First-principles data

DFT (r2SCAN) gives the Ti-Pt compound TiPt2 (Immm) a ΔHf of -0.95 eV/atom.